Calculated properties

We ran harmonic transition-state theory on rev-vdW-DF2 on the surface reaction Al(C$_{2}$H$_{5}$)F* → Al(C$_{2}$H$_{5}$)* + F* on aluminum-terminated D023-ZrAl$_{3}$(110) (remark: this method missed its lab check on barriers) and found that its log10 of the forward rate coefficient in s⁻¹ at 200 °C is 8.5, its log10 of the forward rate coefficient in s⁻¹ at 300 °C is 9.4, its log10 of the forward rate coefficient in s⁻¹ at 400 °C is 9.9 and its base-10 logarithm of the per-site reverse rate constant in s⁻¹ at 300 °C and unit coverages is 10.5.

When the reaction Ir(cod)(Cp)* → Ir(cyclo[CCH2CH2CHCHCH2CH2CH])(Cp)* + H* on Ir(111) precovered with 1.2 (Cp) per nm² (1.61 nm² cell, cod: 1,5-cyclooctadiene) is calculated with harmonic transition-state theory on rev-vdW-DF2 (remark: this method missed its lab check on clean surfaces' barriers; may be too fast, as any rise to the separated fragments isn't counted), the log10 of the forward rate coefficient in s⁻¹ at 200 °C is 7.0, the log10 of the forward rate coefficient in s⁻¹ at 300 °C is 8.0 and the log10 of the forward rate coefficient in s⁻¹ at 400 °C is 8.8.

We ran harmonic transition-state theory on rev-vdW-DF2 on the reaction Ta(NH2)I4* + H* → Ta(NH2)I3* + HI* on N-terminated ε-TaN(10-11) (remark: this method missed its lab check on barriers; the barrier may be far too high, as the path may not begin at the reactant's lowest pose; no saddle, and the path may rise further) and found that its log10 of the forward rate constant in s⁻¹ at 200 °C, per site at unit coverages is -11.2, its log10 of the forward rate constant in s⁻¹ at 300 °C, per site at unit coverages is -7.0, its log10 of the forward rate constant in s⁻¹ at 400 °C, per site at unit coverages is -4.1 and its base-10 logarithm of the per-site reverse rate constant in s⁻¹ at 300 °C and unit coverages is 2.9.

When the reaction Al(CH3)Cl2* → Al(CH3)Cl* + Cl* on Al/Cu-terminated η2-CuAl(001) (axes b < c < a) is calculated with harmonic transition-state theory on rev-vdW-DF2 (remark: this method missed its lab check on barriers), the log10 of the forward rate coefficient in s⁻¹ at 200 °C is 7.9, the log10 of the forward rate coefficient in s⁻¹ at 300 °C is 8.8, the log10 of the forward rate coefficient in s⁻¹ at 400 °C is 9.4, the base-10 logarithm of the per-site reverse rate constant in s⁻¹ at 300 °C and unit coverages is 9.9 and the log10 of the reactive sticking probability at 300 °C is 0.0.

We ran harmonic transition-state theory on rev-vdW-DF2 on the bond-breaking step that turns adsorbed SiHF into adsorbed SiH plus fluorine adatom on Si/Ti-terminated Ti$_{5}$Si$_{3}$(0001) (remark: this method missed its lab check on barriers; the program warned about an electronic state; the barrier may be too low, as DFT didn't follow the whole path) and found that its log10 of the forward rate coefficient in s⁻¹ at 200 °C is 11.3, its log10 of the forward rate coefficient in s⁻¹ at 300 °C is 11.6, its log10 of the forward rate coefficient in s⁻¹ at 400 °C is 11.8 and its base-10 logarithm of the per-site reverse rate constant in s⁻¹ at 300 °C and unit coverages is 3.0.

We ran harmonic transition-state theory on RPBE//rev-vdW-DF2 on the reaction Zr(MeCp)2(CH3)* → Zr(MeCp)(CH3)* + (MeCp)* on Si-terminated ZrSi2(021) (axes c < a < b) (remark: DFT didn't follow the whole path; further bonds break past the saddle) and found that its log10 of the forward rate coefficient in s⁻¹ at 200 °C is 6.0, its log10 of the forward rate coefficient in s⁻¹ at 300 °C is 7.4, its log10 of the forward rate coefficient in s⁻¹ at 400 °C is 8.3 and its base-10 logarithm of the per-site reverse rate constant in s⁻¹ at 300 °C and unit coverages is 3.6.

We ran harmonic transition-state theory on r²SCAN+rVV10//rev-vdW-DF2 on acac dissociation from adsorbed Al(acac)I2 to AlI$_{2}$* + acac* on Al-terminated NiAl(100) (acac: acetylacetonate) (remark: the same calculation in rev-vdW-DF2 missed its lab check on barriers; a lower path, on which other bonds change too, may exist; only an estimate, as no saddle converged) and found that its log10 of the forward rate coefficient in s⁻¹ at 200 °C is 0.8, its log10 of the forward rate coefficient in s⁻¹ at 300 °C is 3.0, its log10 of the forward rate coefficient in s⁻¹ at 400 °C is 4.5 and its log10 of the reactive sticking probability at 300 °C is 0.0.

When the reaction H2O* → OH* + H* on Rh(111) precovered with 11.9 F per nm² (1.01 nm² cell) is calculated with harmonic transition-state theory on optB88-vdW//rev-vdW-DF2 (remark: the same calculation in rev-vdW-DF2 missed its lab check on clean surfaces' barriers), the log10 of the forward rate coefficient in s⁻¹ at 200 °C is -12.2, the log10 of the forward rate coefficient in s⁻¹ at 300 °C is -7.7, the log10 of the forward rate coefficient in s⁻¹ at 400 °C is -4.6, the base-10 logarithm of the per-site reverse rate constant in s⁻¹ at 300 °C and unit coverages is 9.3 and the log10(s$_{r}$) at 300 °C, with s$_{r}$ the reactive sticking coefficient without blocking by the layer is -11.7.

We ran harmonic transition-state theory on r²SCAN+rVV10//rev-vdW-DF2 on the reaction AlCl3* → AlCl2* + Cl* on Al-terminated θ-CuAl2(001) precovered with 1.1 iPr-amd per nm² (1.83 nm² cell, iPr-amd: N,N'-diisopropylacetamidinate) (remark: the same calculation in rev-vdW-DF2 missed its lab check on clean surfaces' barriers; may be too fast, as any rise to the separated fragments isn't counted) and found that its log10 of the forward rate coefficient in s⁻¹ at 200 °C is 8.2, its log10 of the forward rate coefficient in s⁻¹ at 300 °C is 9.0, its log10 of the forward rate coefficient in s⁻¹ at 400 °C is 9.5 and its log10(s$_{r}$) at 300 °C, with s$_{r}$ the reactive sticking coefficient without blocking by the layer is 0.0.

We ran harmonic transition-state theory on rev-vdW-DF2 on CoCl$_{2}$* dissociation to CoCl* and Cl* on the Co/Si-terminated CoSi(100) surface at a preadsorbed Co coverage of 20.5 nm⁻² (1.17 nm² of surface per periodic cell) (remark: this method missed its lab check on clean surfaces' barriers; it may split as it lands) and found that its log10 of the forward rate coefficient in s⁻¹ at 200 °C is 11.6, its log10 of the forward rate coefficient in s⁻¹ at 300 °C is 11.8 and its log10 of the forward rate coefficient in s⁻¹ at 400 °C is 11.9.

When the reaction SiH3I* → SiH3* + I* on Si-terminated Mo5Si3(110) is calculated with harmonic transition-state theory on RPBE//rev-vdW-DF2 (remark: it probably has a faster way to split; only an estimate, as no saddle converged), the log10 of the forward rate coefficient in s⁻¹ at 200 °C is 7.6, the log10 of the forward rate coefficient in s⁻¹ at 300 °C is 8.4, the log10 of the forward rate coefficient in s⁻¹ at 400 °C is 9.0, the base-10 logarithm of the per-site reverse rate constant in s⁻¹ at 300 °C and unit coverages is -0.8 and the log10 of the reactive sticking probability at 300 °C is -3.7.

We ran harmonic transition-state theory on RPBE//rev-vdW-DF2 on the reaction N2H4* → 2 NH2* on Ru(0001) precovered with 1.3 cod per nm² (1.59 nm² cell, cod: 1,5-cyclooctadiene) and found that its log10 of the forward rate coefficient in s⁻¹ at 200 °C is 11.2, its log10 of the forward rate coefficient in s⁻¹ at 300 °C is 11.6, its log10 of the forward rate coefficient in s⁻¹ at 400 °C is 11.8 and its base-10 logarithm of the per-site reverse rate constant in s⁻¹ at 300 °C and unit coverages is -3.8.

When the reaction Hf(CH3O)(MeCp)* → Hf(CH3O)* + (MeCp)* on Hf/N-terminated HfN(100) is calculated with harmonic transition-state theory on rev-vdW-DF2 (remark: this method missed its lab check on barriers), the log10 of the forward rate coefficient in s⁻¹ at 200 °C is -8.6, the log10 of the forward rate coefficient in s⁻¹ at 300 °C is -4.9, the log10 of the forward rate coefficient in s⁻¹ at 400 °C is -2.3 and the base-10 logarithm of the per-site reverse rate constant in s⁻¹ at 300 °C and unit coverages is 6.8.

We ran harmonic transition-state theory on optB88-vdW//rev-vdW-DF2 on the reaction SiH3N(CH3)2* → N(CH3)2* + SiH3* on Si-terminated MnP-type RhSi(011) (axes b < a < c) precovered with 3.8 N(CH3)2 per nm² (1.58 nm² of surface per periodic cell) (remark: the same calculation in rev-vdW-DF2 missed its lab check on clean surfaces' barriers; an adsorbed state may be short-lived; it may split as it lands; the layer rearranges into a higher form than its reference, and a lower one may exist; only an estimate, as no saddle converged; may be too fast, as any rise to the separated fragments isn't counted) and found that its log10 of the forward rate coefficient in s⁻¹ at 200 °C is 7.1, its log10 of the forward rate coefficient in s⁻¹ at 300 °C is 7.8 and its log10 of the forward rate coefficient in s⁻¹ at 400 °C is 8.2.

When the CH$_{2}$CHCH + O → CH$_{2}$CHC + OH reaction with all species adsorbed on Pt(111) is calculated with harmonic transition-state theory on optB88-vdW//rev-vdW-DF2 (remark: the same calculation in rev-vdW-DF2 missed its lab check on barriers), the log10 of the forward rate constant in s⁻¹ at 200 °C, per site at unit coverages is -0.5, the log10 of the forward rate constant in s⁻¹ at 300 °C, per site at unit coverages is 1.9, the log10 of the forward rate constant in s⁻¹ at 400 °C, per site at unit coverages is 3.7 and the base-10 logarithm of the per-site reverse rate constant in s⁻¹ at 300 °C and unit coverages is 1.3.

We ran harmonic transition-state theory on optB88-vdW//rev-vdW-DF2 on the dissociation of adsorbed cyclo[C(CH$_{2}$CH$_{3}$)(SiCl)CHCHCHCH] into adsorbed EtCp and SiCl on the Co/Si-terminated (110) surface of CoSi$_{2}$ (remark: the same calculation in rev-vdW-DF2 missed its lab check on barriers) and found that its log10 of the forward rate coefficient in s⁻¹ at 200 °C is 4.5, its log10 of the forward rate coefficient in s⁻¹ at 300 °C is 6.1, its log10 of the forward rate coefficient in s⁻¹ at 400 °C is 7.3 and its base-10 logarithm of the per-site reverse rate constant in s⁻¹ at 300 °C and unit coverages is 4.0.